Computed values

* amorphous In-Ga-Zn oxide (In:Ga:Zn = 2:1:3), O atom (bonded to 3 In and 2 Zn; 2.92 Å from the defect) at interstitial H (charge +1; as a hydroxyl; nearest metals In at 2.5 Å, Zn at 2.6 Å, In at 2.6 Å, Zn at 2.7 Å and Zn at 2.8 Å): r²SCAN (remark: not checked against measurements; a learned potential made the glass; without the cell's charged background, about 0.2 eV higher per unit of positive charge; with the core hole its sign may differ) O 1s BE shift (initial state only) vs. mean O BE of the defect-free film -0.22 eV, initial-state O 1s core-level binding energy shift relative to the same atom in the defect-free structure 0.17 eV
* bixbyite In2O3, tellurium at the oxygen position (Te_O), net spin 1 μB at charge +1 and 0 μB at charge 0: r²SCAN (remark: one charge is never the lowest (negative U); the host also self-traps holes; such energies were too low in their lab check) vertical PL energy, valence band hole captured by the defect at q = 0 0.60 eV
* non-crystalline In-Zn oxide of metal composition In:Zn = 1:2, O atom (bonded to 4 Zn at 1.90 to 2.10 Å), defect-free, quenched sample 5: r2SCAN with semicore states (remark: such values missed their lab check; a learned potential made the glass) C_Q(¹⁷O) 1.83 MHz
* AlN, rhenium at the aluminum position (Re_Al), charge +3, spin 1/2, about Cs symmetry, nucleus: Al with 4 N at 1.85 to 1.99 Å, 3.13 Å from the atom with the most spin: r2SCAN on HSE06 geometries (remark: the isotropic part lacks core polarization) ²⁷Al Fermi contact coupling A_iso 30.5 MHz, b(²⁷Al) = (A_∥ − A_iso)/2 2.98 MHz
* third intermediate, HF(aq) cleavage of Si-N in SiF3-NHSiH3 (Si₃N₄ cluster), 2 further explicit waters, etchant at 1 mol/L, associative path; at this point: adduct: ωB97M-V/SMD//B3LYP-D4 Wiberg bond index (WBI) for the Si-N bond to the departing group 0.43, intrinsic atomic orbital (IAO) charge on the Si center 1.99 e, IAO charge on the leaving N -0.94 e, Wiberg bond order (WBO) of the new silicon–oxygen bond 0.40
* am-Al2O3 with a surface OH concentration of 7.2 per nm², C atom (bonded to 3 H and Si; one of 3 alike) of intact adsorbed SiMe3(OEt), coverage 0.90 per nm²: PBEsol ΔSCF on r2SCAN+rVV10 geometries (remark: not checked against measurements; one small patch, and a learned potential made the glass; the surface is metastable, as it has a lower form) core-level C 1s binding-energy shift (relative to C bonded to 3 H and Si in gaseous SiMe3(OEt)) -0.03 eV
* clean W(110), surface W atom (bonded to 10 W, and to 2 C and Ru of the adsorbate; level with the adsorbate-free surface's top heavy atom; one of 2 alike) beside intact adsorbed (benzene)(1,3-cyclohexadiene)ruthenium, coverage 0.88 per nm²: PBEsol ΔSCF on r2SCAN+rVV10 geometries (remark: its lab check passed, but had no case like this; partly dissociated, with a bond stretched by over 18%) W 4f7/2 binding energy (referenced to the Fermi level, calibrated to one measured line) 31.20 eV, XPS chemical shift of W 4f7/2 from the substrate component -0.19 eV
* monoclinic Ga2O3, niobium at the gallium position (Nb_Ga), charge +1, spin 1/2, on the Ga site with 6 O at a mean 2.00 Å, about Cs symmetry, nucleus: O with 2 Ga at 1.85 to 1.97 Å and 1 Nb at 2.00 Å, 2.0 Å from the atom with the most spin, mean of 2 alike: HSE smallest-magnitude principal value of the ¹⁷O hyperfine tensor -4.89 MHz, intermediate-magnitude principal value of the ¹⁷O hyperfine tensor 7.86 MHz, largest-magnitude principal value of the ¹⁷O hyperfine tensor 10.3 MHz, core-polarisation term of the isotropic ¹⁷O HFCC 0.88 MHz